First-principles data

## MgNbOsGa in F-43m
MACE-MPA-0 (machine-learned potential) results
lowest optical phonon at the zone centre (negative if imaginary): 135.4 cm⁻¹